Simulation summary

According to DFT-PBE, MgRh4SbAs2 (P4/mmm) has an E_form of -0.44 eV/atom.
At the DFT-r2SCAN level, protactinium(V) fluoride (PaF₅) (R32) shows an E_form of -3.92 eV/atom.
According to r2SCAN+U, NaAlVO4 (Cmc21) has an E_form of -2.68 eV/atom.
According to DFT-r2SCAN, NpF4 (Pm-3m) has an E_form of -3.96 eV/atom.
According to DFT-PBE, Ag₂TeS₄ (C2) has an E_form of 0.01 eV/atom.
According to HSE06+D3, lanthanum(III) iodide (LaI₃) (P6₃/mmc) has an E_form of -1.59 eV/atom. When LaI3 (Cmcm) is measured, the formation enthalpy is -167.4 kcal/mol, or -1.815 eV/atom (298 K).
At the r2SCAN+rVV10 level, CsMoI4 (C2/m) shows an E_form of -0.81 eV/atom.
According to DFT-r2SCAN, Cs₂AgScF₆ (Fm3̄m) has an E_form of -3.22 eV/atom.
According to DFT-r2SCAN, Lu₂Ni₉AlH (Amm2) has an E_form of -0.38 eV/atom.
According to DFT-PBE, Ba3B2N4 (C2/m) has an E_form of -0.97 eV/atom.
According to DFT-r2SCAN, K₃Ca₂MnBi₃ (P4/nmm) has an E_form of -0.69 eV/atom.
According to DFT-r2SCAN, LaHfN₂ (P4/nmm) has an E_form of -1.66 eV/atom.